Formula & Symmetry & Case & Theory & Result \\
\hline
Au$_8$Al & C2/m & (100) face, 13.2 Å film & HSE06 & calculated band gap 0.00 eV \\
rocksalt GaTe & - & (110) face, 6.1 Å film & MACE-MPA-0 (machine-learned potential) & surface energy 0.35 J/m2 \\